First-principles data

[r2SCAN+rVV10] trigonal AuAlTe₂ (P-3m1, no. 164): ΔE_f = -0.11 eV atom⁻¹
[r2SCAN] tetragonal ordered Sn₀.₅Ge₀.₅Se₀.₅Te₀.₅ (P4mm, no. 99) (remark: doubtful: it includes the strain energy of another functional's geometry): ΔE_f = -0.20 eV atom⁻¹
[PBE] tetragonal Ag₄HfSe₂S₂ (P-42₁m, no. 113) (remark: doubtful: it includes the strain energy of another functional's geometry): ΔE_f = -0.48 eV atom⁻¹
[r2SCAN] rock salt cadmium(II) oxide: ΔE_f = -1.26 eV atom⁻¹; vs observed: formation enthalpy = -258.35 kJ/mol (single crystal, 298 K)
[PBEsol] hexagonal ZrAlInC (P-6m2, no. 187): ΔE_f = -0.30 eV atom⁻¹
[r2SCAN] trigonal InGa₂YN₄ (P3m1, no. 156) (remark: doubtful: it includes the strain energy of another functional's geometry): ΔE_f = -0.63 eV atom⁻¹
[PET-OMat-S (machine-learned potential)] Cs2ReCl6 (Fm-3m): ΔE_f = -1.54 eV atom⁻¹
[r2SCAN+D3(BJ)-ATM] orthorhombic ordered In₀.₂₅Ga₀.₇₅P₀.₇₅As₀.₂₅ (Amm2, no. 38): ΔE_f = -0.45 eV atom⁻¹
[SevenNet-0 (machine-learned potential)] trigonal MgCuO₂ (P3m1, no. 156): ΔE_f = -1.54 eV atom⁻¹
[r2SCAN] rock salt tantalum monocarbide: ΔE_f = -0.73 eV atom⁻¹; vs observed: formation enthalpy = -144.1 kJ/mol, or -0.7467 eV/atom (298 K)
[PW91] rhombohedral SnPbSi₆ (R3m, no. 160): ΔE_f = 0.24 eV atom⁻¹
[LDA] cubic Ba₄Zr₃SnO₁₂ (Im-3m, no. 229): ΔE_f = -3.44 eV atom⁻¹